Calculated properties

compound  symmetry  method  calculated band gap E$_g$ [eV]
Eu$_3$Pd$_2$P$_4$  C2/m  r2SCAN  0.00